First-principles data

## 4H-SiC (space group P6_3mc), Cl_C–As_Si complex, 4H polytype, charge -1, spin 1/2, on the hexagonal site of C and the hexagonal site of Si, about C1 symmetry, nucleus: Si with 3 C at 1.83 to 1.84 Å and 1 Cl at 2.40 Å, with the most spin
HSE06 results
remark: the isotropic part lacks core polarization
²⁹Si principal hyperfine coupling constant (smallest in magnitude): -47.9 MHz
²⁹Si A-tensor principal component of second-largest magnitude: -48.0 MHz
²⁹Si principal hyperfine coupling constant of largest magnitude: -165 MHz